First-principles data

## Ti₃Al (space group Pmmn, #59)
DFT (r2SCAN) results
3d orbital population per Ti atom (occupied states): 2.9
centre of gravity of the occupied Ti 3d states with respect to the Fermi energy: -1.29 eV
3p orbital population per Al atom (occupied states): 2.7
centre of gravity of the occupied Al 3p states with respect to the Fermi energy: -2.41 eV

## Ag₃TeSe₂ (space group C2/m, #12)
r2SCAN+rVV10 results
Re εr at 633 nm wavelength: 3.7
dielectric loss factor ε″ at 633 nm wavelength: 8.3

## BiRhTe (space group P213)
r2SCAN shifted to the HSE06 gap with spin–orbit coupling results
coefficient of direct absorption for 589 nm light: 73 per μm
η_max of an ideal 0.5 μm thick solar cell (direct transitions only): 4.3 %

## BiCrO3 (space group P21/c)
r2SCAN+U results
average partial charge on bismuth by Bader partitioning: 1.86 e
average partial charge on chromium by Bader partitioning: 1.87 e
average partial charge on oxygen by Bader partitioning: -1.24 e